DFT results

| Crystal | Case | Functional | Remark | Initial-state O 1s core-level binding energy shift relative to the O average in the defect-free film [eV] | Change in the atom's initial-state O 1s binding energy on introducing the defect [eV] |
|---|---|---|---|---|---|
| amorphous InGaZnO4 of low density (4.75 g/cm³) | O atom (bonded to 1 In, 1 Ga and 1 Zn; 3.86 Å from the defect) at an O vacancy (charge +2; the missing O was bonded to 1 In and 2 Ga; nearest metals Ga at 1.9 Å, Ga at 2.0 Å, In at 2.4 Å, Ga at 3.3 Å and Ga at 3.5 Å) | r²SCAN | not checked against measurements; a learned potential made the glass; without the cell's charged background, about 0.2 eV higher per unit of positive charge; with the core hole its sign may differ | 0.01 | 0.15 |